Cu2Pt(100) surface (space group I4/mmm), 4.1 Å thick layer
functional: r²SCAN
remark: doubtful: the cell's symmetry or starting geometry may have kept it from a lower structure
E_surf: 1.99 J/m^2

ordered In0.5Ga0.5As0.5Sb0.5(11-20) surface (space group R3m), 4.3 Å thick layer
functional: DFT-LDA
ionization potential (IP): 5.22 eV

Hg2CdSeTe2(11-20) surface (space group P3m1), 4.6 Å thick layer
functional: GGA-PBE
E_surf: 0.10 J/m^2

Ga2Al5P2As5 (space group Cm), neutral P-on-As antisite (site 4 of 5), 42-atom cell, from the pure elements
functional: SevenNet-0 (machine-learned potential)
defect formation energy: -0.28 eV

InSc5N6 (space group C2/m)
functional: GGA-PBEsol
electron band mass: 0.31 m0

beta-plumbous fluoride(111) surface, 10.2 Å thick layer
functional: GGA-PBEsol
mean nearest-neighbour distance: 2.482 Å
slab thickness between the outermost nuclei: 8.132 Å
minimum nearest-neighbour distance: 2.471 Å

NbWTe4 (space group Cm)
functional: PBE+D3(BJ)
calculated E_gap: 0.00 eV

NbTaO5 (space group P2_1/m), neutral antisite Ta on the Nb sublattice, 28-atom supercell, referenced to the pure elements
functional: GGA-PBE
defect formation energy: -0.56 eV

ordered Hf0.5Zr0.5SeTe (space group P2/m), sheet, 1 ML
functional: rev-vdW-DF2
calculated E_gap: 0.00 eV

Fe2LaP2, (101) film, about 7 Å thick, orientation given in the ordered crystal's axes, with bismuth in place of the outermost phosphorus
functional: MS2
electron work function: 4.32 eV

AuRbI3(100) surface (space group C2/m), 17.6 Å thick layer
functional: GGA-PBEsol
CBM depth below vacuum: 4.44 eV

H2P2ZrO6 (space group P-3m1), sheet, 2 layers
functional: DFT-LDA
CBM depth below vacuum: 2.50 eV

AlRu2Ta(110) surface (space group P4/mmm), 8.7 Å thick layer
functional: GGA-PBE
remark: doubtful: it includes the strain energy of another functional's geometry
E_surf: 2.35 J/m^2

ordered Sn0.5Si0.5C (space group P3m1), neutral H interstitial, 32-atom supercell
functional: GGA-PBEsol
largest host-atom relaxation distance: 0.201 Å

ordered Hf0.25Ti0.25Zr0.5O2 (space group C222)
functional: SevenNet-0 (machine-learned potential)
remark: doubtful: the cell and its end members may not have kept one structure
E_mix (ref. HfZrO4 and TiZrO4, both I-4m2): 3.533 meV/atom

ordered In0.5Al0.5As(10-10) surface (space group P-3m1), 6.7 Å thick layer
functional: DFT-LDA
remark: doubtful: it includes the strain energy of another functional's geometry
E_surf: 0.74 J/m^2